| Crystal | Symmetry | System | Method | Remark | Result | measured |
|---|---|---|---|---|---|---|
| rhombohedral PtPd$_{2}$Ni$_{4}$(11$\bar{2}$0) slab | R3m, #160 | film thickness 6.6 Å | MACE-MPA-0 (machine-learned potential) | - | surface energy 1.87 J/m² | - |
| Mg$_{6}$Ir$_{2}$Rh | - | (0001)-oriented film, thickness ≈ 8 Å, indices referred to the ordered cell | BLYP | - | density of states within about 0.2 eV of the Fermi level 0.417 states/eV per atom | - |
| rhombohedral Mn$_{3}$Fe$_{3}$Co(11$\bar{2}$0) slab | R3m, #160 | film thickness 4.9 Å | r²SCAN | not the ground state | surface energy 1.97 J/m² | - |
| trigonal Ca$_{3}$Au$_{4}$Zn$_{2}$In$_{2}$ | P$\bar{3}$m1, #164 | neutral point defect In$_{\mathrm{Au}}$ (8-fold site), relative to the pure elements, supercell of 33 atoms | r²SCAN | doubtful | defect formation energy 0.95 eV | - |
| stannite copper zinc germanium sulfide | - | - | MN12-SX | - | calculated widest gap near the Fermi level 1.455 eV; calculated gap between filled and empty levels 1.455 eV | band gap 2.25 eV (stannite, 300 K, direct) |
| rhombohedral Pt$_{7}$Ag$_{6}$ | R$\bar{3}$m, #166 | - | HSE | doubtful | density of states within about 0.4 eV of the Fermi level 0.359 states/eV per atom | - |
| monoclinic LaAuZn$_{2}$Si | C2, #5 | point defect Sb$_{\mathrm{Si}}$, substitution level 1/5 | r2SCAN+SOC | - | density of states within about 0.4 eV of the Fermi level 0.330 states/eV per atom | - |
| InAl5As6 | C2 | neutral As-on-In antisite, 48-atom cell | GW (G₀W₀@PBE) | - | calculated gap between filled and empty levels 0.795 eV | - |